Crystal	Space group	Case	Theory	Result
cubic PaRbO₃	Pm-3m	-	r²SCAN	net magnetization 0.00 μ_B/atom
hexagonal Zr₂N₂Se	P6₃/mmc	-	r²SCAN	hole large-polaron effective mass 0.526 m0; dimensionless Fröhlich parameter α (electrons) 0.65; Eb of the large electron polaron 39.6 meV; Fröhlich αh 0.67; large hole polaron binding energy 41.5 meV; average energy of the polar LO modes 61 meV
CdZnGe2O6	P21/c	-	r²SCAN	formation enthalpy -1.69 eV atom⁻¹
orthorhombic TaBe₂N₃	Cmc2₁	temperature: 300, grain: 20	Boltzmann equation in PET-OMAD (on a structure that the potential relaxed and DFT didn't)	phonon MFP at 50% of cumulative κL at 300 K from the Boltzmann transport equation with an MLIP 40.6 nm; average lattice thermal conductivity at 300 K for a grain size of 20 nm (BTE, machine-learning potential) 5.5 W m⁻¹ K⁻¹
LiZr2S4	Fd-3m	-	r²SCAN	net magnetization 0.00 μ_B/atom
cubic PtBaP	P2₁3	-	r2SCAN, from the optical spectrum	ħω_p (Drude) 1.69 eV
B2 AlIr	Pm-3m	-	r²SCAN	r2SCAN resistivity of a square wire of width 8 nm at 300 K 40.0 μΩ·cm
cubic VMnSe	F-43m	-	PBE, averaged at 300 K	avg. mh* 0.85 m0
Ti2Pd3Pt3	P63/mmc	-	r²SCAN	net magnetization 0.00 μ_B/atom
orthorhombic ZnLiKO₂	Pnma	-	r²SCAN	density 3.50 g/cm³; decomposition energy (negative if stable) 49 meV atom⁻¹; cohesive energy of the solid 3.58 eV atom⁻¹
orthorhombic CuSr	Cmcm	-	GGA-PBEsol	formation enthalpy -0.03 eV atom⁻¹
tetragonal Ga₂Pd₂Sr	I4/mmm	-	r²SCAN	formation enthalpy -0.74 eV atom⁻¹